{"formula": "3-atom bismuth cluster supported on β-Si₃N₄(10-10) bearing 4.5 NH₂ and 4.5 NH per square nanometre", "case": "lowest-energy 3D or upright configuration", "xc": "r2SCAN+rVV10", "shortest Bi-Bi distance within the cluster [Å]": 2.92, "shortest distance to a surface N atom [Å]": 2.46, "net Bader charge on the cluster [e]": -0.06, "net Hirshfeld spin moment on the cluster [μB]": 0.9, "adhesion energy against the free cluster frozen in this shape (positive if bound) [eV]": 1.19}